DFT results

Within HSE06 on r²SCAN geometries, a Ga atom (bonded to 4 O; 3.66 Å from the defect) at an O vacancy holding one H (charge +1; as H on metal; the missing O was bonded to 1 In and 3 Zn; nearest metals Zn at 1.8 Å, Zn at 2.0 Å, In at 2.2 Å, Zn at 2.6 Å and Ga at 3.3 Å) in amorphous InGaZnO4 (remark: such values missed their lab check; a learned potential made the glass) is found to have a ⁷¹Ga quadrupolar coupling constant C_Q of 11.6 MHz.
A Ga atom (with a share of the trapped electrons; neighbours O at 1.89, 1.89 and 1.92 Å; nearest metal Ga at 2.44 Å; 2.37 Å from the defect) at interstitial H (charge -1; as a hydroxyl; nearest metals Ga at 2.4 Å, Ga at 2.5 Å, Ga at 2.5 Å, Ga at 2.6 Å and Ga at 2.7 Å) in amorphous-phase Ga₂O₃ was studied in HSE06 on r²SCAN geometries (remark: such values missed their lab check; a learned potential made the glass; metals trap two of the electrons, and in HSE06 such forms are almost never as stable as charge +1; includes a lasting rearrangement of the glass), where its ⁷¹Ga quadrupolar coupling constant C_Q equals -33.4 MHz and its quadrupole asymmetry parameter η equals 0.30.
Within HSE06 on r²SCAN geometries, a Ga atom (neighbours O at 1.77, 1.80 and 1.81 Å; nearest metal Ga at 2.83 Å; 2.32 Å from the defect) at an O vacancy (charge +2; the missing O was bonded to 2 Ga and 1 Zn; nearest metals Ga at 2.3 Å, Zn at 2.7 Å, Ga at 3.2 Å, Ga at 3.4 Å and Zn at 3.5 Å) in amorphous mixed oxide of indium, gallium and zinc in the atomic proportions 1:3:2 (remark: such values missed their lab check; a learned potential made the glass) is found to have a ⁷¹Ga quadrupolar coupling constant C_Q of 65.6 MHz and a quadrupole asymmetry parameter η of 0.23.
Within r2SCAN meta-GGA, a Ga atom (bonded to 5 O at 1.85 to 2.02 Å) in amorphous In-Ga-Zn oxide (In:Ga:Zn = 2:1:2) (defect-free, quenched sample 3) (remark: such values missed their lab check; a learned potential made the glass; the sign means little, as η is near 1) is found to have a ⁷¹Ga quadrupolar coupling constant C_Q of -11.0 MHz and a quadrupole asymmetry parameter η of 0.91.
A Ga atom (bonded to 4 O at 1.83 to 1.89 Å) (the 2nd highest in coupling of 3 such) in amorphous mixed oxide of indium, gallium and zinc in the atomic proportions 1:4:1 (no defects, quench #2) was studied in HSE06 on r²SCAN geometries (remark: such values missed their lab check; a learned potential made the glass), where its ⁷¹Ga quadrupolar coupling constant C_Q equals 13.6 MHz.